- O vacancy with added F near the amorphous HfO2/amorphous In2O3 interface, 6.5 Å into the a-In2O3 from interface 1: HISS (remark: one site in one model; shallow levels aren't counted) stable charge across the gap of amorphous In2O3 1 e